Calculated properties

Q: What does r²SCAN give for a He_i× center in GeHf4N2P (P-6m2) (supercell size: 32 atoms)?
A: The greatest distance moved by any host atom is 0.258 Å.

Q: What does LDA give for the (110) surface of Cs2NaTiF6 (Fm-3m) (12.3 Å film)?
A: The total magnetic moment per atom is 0.10 Bohr magnetons per atom.